DFT results

(-111) face of monoclinic-phase HfO2 hydroxylated to 2.3 terminal and 2.3 bridging OH nm⁻² with 2.3 coadsorbed H2O nm⁻², N atom (in C12H33HfN4; bonded to H, 2 C and Hf) of reacted Hf(NEtMe)4 (turned into C12H33HfN4 (with H from the slab, on Hf and O)), coverage 0.76 per nm² by r2SCAN+rVV10 (remark: other products may be lower) → bonded N–H distance 1.02 Å, distance from N to its nearest bonded C neighbour 1.47 Å, length of the longest nitrogen–carbon bond 1.49 Å, bonded N–Hf distance 2.46 Å, vertical distance above the highest heavy atom of the adsorbate-free surface 1.4 Å
a-SiO2 functionalized with OH at 4.1 groups/nm², N atom (in a molecule with no bond to the surface; bonded to H and 2 C; accepting an H bond from O) of intact adsorbed HNEt2, coverage 0.69 per nm² by r2SCAN+rVV10 (remark: one small patch, and a learned potential made the glass; the surface is metastable, as it has a lower form; at best metastable, as a reacted form is lower) → bonded N–H distance 1.02 Å, bonded N–C distance 1.48 Å, H···acceptor distance of the hydrogen bond accepted from O 1.52 Å, vertical distance above the highest heavy atom of the adsorbate-free surface -0.1 Å